Computed values

crystal; space group; case; method; remark; result
Al3Sc; Pm-3m; Mo on Sc's site at the superlattice intrinsic stacking fault on (111), with a shift of 1/3[-1-12]; DFT (r2SCAN); not checked against measurements; "E_seg at the site nearest the fault plane, negative for binding -0.195 eV; Δγ per 1% of sites (dilute random solution estimate) -1.3 mJ/m²"
gaseous SnCl3(PH3); -; name: trichloro(phosphine)tin; ωB97M-V//ωB97X-D3(BJ); not checked against measurements; adiabatic ionization potential 6.93 eV